Compound, Space group, System, Method, Surface energy σ [J/m²]
HfN2Zr, C2/m, "(0 1 0) face, slab thickness = 4.8 Å", r2SCAN, 2.6
FeCoNi2B2, Fmm2, "(110) surface, 3.6 Å film", MACE-MPA-0 (machine-learned potential), 2.3
Ruddlesden-Popper dibarium stannate, I4/mmm, "(0 0 1) face, slab thickness = 13.3 Å", PBE, 0.6
SnO2 (tin(IV) oxide), P3_221, "(0001) face, slab thickness = 8.3 Å", LDA, 0.9